Calculated properties

Compound & Symmetry & System & Functional & Result & measured \\
\hline
Pd$_{13}$S$_{2}$ & P$\bar{1}$ & - & r2SCAN+rVV10 & density 10.58 g/cm³; energy above competing phases 50 meV/atom; cohesive energy 4.37 eV/atom; states at Fermi level 0.57 per eV per atom & - \\
Al$_{7}$InLa$_{8}$O$_{24}$ & R$\bar{3}$ & no spin & r2SCANh & density 6.64 g/cm³ & - \\
AlAuCd$_{2}$S$_{4}$ & Fmm2 & - & r2SCAN & density 5.11 g/cm³; energy above competing phases 57 meV/atom; cohesive energy 3.39 eV/atom & - \\
Mo13Cr3 & Amm2 & - & r2SCAN & density 9.64 g/cm³; energy above competing phases 88 meV/atom; cohesive energy 5.14 eV/atom; states at Fermi level 0.41 per eV per atom & - \\
Ga$_{2}$Mn$_{5}$Si & C2/m & - & r2SCAN & density 7.12 g/cm³; energy above competing phases 81 meV/atom; cohesive energy 3.49 eV/atom; states at Fermi level 0.41 per eV per atom & - \\
Ti4NH3 & R-3m & - & r2SCAN & density 4.69 g/cm³; energy above competing phases 72 meV/atom; cohesive energy 4.61 eV/atom; states at Fermi level 0.69 per eV per atom & - \\
Y5Al2O2 & Imma & - & r2SCAN & density 4.29 g/cm³; energy above competing phases 99 meV/atom; cohesive energy 5.28 eV/atom; states at Fermi level 0.47 per eV per atom & - \\
LaPt & Cmcm & - & r2SCAN+rVV10 & density 11.14 g/cm³; cohesive energy 6.41 eV/atom; states at Fermi level 0.729 per eV per atom & - \\
CdHg$_{2}$SeS$_{2}$ & Cmc2$_{1}$ & - & r2SCAN+rVV10 & density 6.86 g/cm³; energy above competing phases 44 meV/atom; cohesive energy 2.31 eV/atom & - \\
Ga$_{7}$Li$_{3}$ & R$\bar{3}$m & - & r2SCAN+rVV10 & density 4.88 g/cm³; energy above competing phases 32 meV/atom; cohesive energy 2.84 eV/atom; states at Fermi level 0.36 per eV per atom & - \\
melilite-type Be$_{2}$Dy$_{2}$GeO$_{7}$ & - & - & r2SCAN & density 6.71 g/cm³; energy above competing phases -17 meV/atom & - \\
Sn$_{2}$Pt$_{3}$ & Cmcm & - & r2SCAN & density 14.46 g/cm³; cohesive energy 5.21 eV/atom; states at Fermi level 0.35 per eV per atom & - \\
Rb$_{3}$SbS$_{3}$ & P2$_{1}$3 & - & r2SCAN & density 3.25 g/cm³; energy above competing phases -90 meV/atom; cohesive energy 3.11 eV/atom & - \\
HoTlSe$_{2}$ & R$\bar{3}$m & - & r2SCAN+rVV10 & density 7.78 g/cm³ & HoTlSe2 (monoclinic): density 7.4 g/cm³ (X-ray) \\
Zn$_{2}$Sr$_{2}$As$_{3}$ & C2/m & - & r2SCAN & density 5.25 g/cm³; energy above competing phases -2 meV/atom; cohesive energy 3.12 eV/atom & - \\
Zn$_{23}$Gd$_{6}$ & Fm$\bar{3}$m & - & PBEsol & density 8.27 g/cm³; energy above competing phases 16 meV/atom; states at Fermi level 0.42 per eV per atom & - \\
Sc$_{8}$As$_{4}$S$_{3}$ & C2/m & - & PBEsol & density 4.30 g/cm³; energy above competing phases 50 meV/atom; states at Fermi level 0.44 per eV per atom & - \\
FeSc3O6 & R-3 & - & r2SCAN & density 4.14 g/cm³; energy above competing phases 27 meV/atom; cohesive energy 6.66 eV/atom & - \\
orthorhombic TiY$_{2}$O$_{5}$ & - & - & r2SCAN & density 4.74 g/cm³; energy above competing phases -20 meV/atom; cohesive energy 7.13 eV/atom & - \\
In$_{15}$RuAs$_{16}$ & I$\bar{4}$3m & - & r2SCAN+rVV10 & density 5.66 g/cm³; energy above competing phases 76 meV/atom; cohesive energy 3.27 eV/atom; states at Fermi level 0.19 per eV per atom & - \\
copper titanate & P2$_{1}$/c & - & r2SCAN & density 4.90 g/cm³; energy above competing phases 92 meV/atom; cohesive energy 5.63 eV/atom & - \\
tricalcium aluminate & R3c & - & r2SCAN & density 3.02 g/cm³; energy above competing phases 40 meV/atom; cohesive energy 6.02 eV/atom & Ca3Al2O6 (Pa-3): density 3.04 g/cm³ (293 K) \\
AlSrSiN$_{3}$ & Cc & - & r2SCAN+rVV10 & density 4.21 g/cm³; energy above competing phases 1 meV/atom; cohesive energy 5.68 eV/atom & AlSrSiN3 (orthorhombic, Cmc21): density 4.145 g/cm³ (calculated from X-ray cell) \\
Ti5TaC3 & P-3m1 & - & r2SCAN & density 6.28 g/cm³; energy above competing phases 39 meV/atom; cohesive energy 6.73 eV/atom; states at Fermi level 0.49 per eV per atom & - \\